[r2SCAN+rVV10] C14H20O4 in #2: elastic constant (C44) = 4.3 GPa, elastic constant (C55) = 3.6 GPa, elastic constant (C66) = 9.0 GPa, elastic constant (C14) = -1.0 GPa, elastic constant (C15) = -0.7 GPa, elastic constant (C16) = -1.1 GPa
[DFT-r2SCAN] Y8PtCu2 in C2/m: elastic constant (C44) = 32.6 GPa, elastic constant (C55) = 7.1 GPa, elastic constant (C66) = 37.0 GPa, elastic constant (C15) = -1.5 GPa, elastic constant (C25) = 0.1 GPa, elastic constant (C35) = -7.7 GPa
[DFT-r2SCAN] La3CuAl3Ge2 in P-62m: elastic constant (C11) = 80.9 GPa, elastic constant (C12) = 64.8 GPa, elastic constant (C13) = 55.8 GPa, elastic constant (C33) = 143 GPa, elastic constant (C44) = 71.0 GPa
[r2SCAN+rVV10] La4GaTe2Se in P2/m: elastic constant (C46) = 21.5 GPa
[r2SCAN+rVV10] ScPSe2S2 in #2: elastic constant (C44) = 8.6 GPa, elastic constant (C55) = 13.3 GPa, elastic constant (C66) = 17.9 GPa, elastic constant (C14) = 1.5 GPa, elastic constant (C15) = -6.0 GPa, elastic constant (C16) = -19.0 GPa
[DFT-r2SCAN] AuAsF6 in #15 (remark: elastically unstable): elastic constant (C11) = 24.4 GPa, elastic constant (C12) = 8.8 GPa, elastic constant (C13) = 14.1 GPa, elastic constant (C22) = 17.4 GPa, elastic constant (C23) = 9.0 GPa, elastic constant (C33) = 24.3 GPa
[r2SCAN+rVV10] PtS2 in P21/c: elastic constant (C11) = 36.1 GPa, elastic constant (C12) = 18.9 GPa, elastic constant (C13) = 34.5 GPa, elastic constant (C22) = 220 GPa, elastic constant (C23) = 25.7 GPa, elastic constant (C33) = 266 GPa
[DFT-r2SCAN] CuSbAsO6 in #15: elastic constant (C44) = 37.6 GPa, elastic constant (C55) = 30.8 GPa, elastic constant (C66) = 88.1 GPa, elastic constant (C15) = -16.4 GPa, elastic constant (C25) = 9.2 GPa, elastic constant (C35) = 6.8 GPa
[DFT-r2SCAN] BaCa2PdO5 in #71: elastic constant (C11) = 298 GPa, elastic constant (C12) = 38.3 GPa, elastic constant (C13) = 66.2 GPa, elastic constant (C22) = 235 GPa, elastic constant (C23) = 74.2 GPa, elastic constant (C33) = 239 GPa
[DFT-r2SCAN] double perovskite NaGdMgWO6: elastic constant (C44) = 80.2 GPa, elastic constant (C55) = 79.0 GPa, elastic constant (C66) = 78.8 GPa, elastic constant (C15) = 4.1 GPa, elastic constant (C25) = -1.2 GPa, elastic constant (C35) = 6.5 GPa
[DFT-r2SCAN] Mo5B6 in #65: elastic constant (C44) = 211 GPa, elastic constant (C55) = 237 GPa, elastic constant (C66) = 221 GPa
[DFT-r2SCAN] CuAl in #63: elastic constant (C11) = 183 GPa, elastic constant (C12) = 73.0 GPa, elastic constant (C13) = 73.8 GPa, elastic constant (C22) = 265 GPa, elastic constant (C23) = 89.4 GPa, elastic constant (C33) = 252 GPa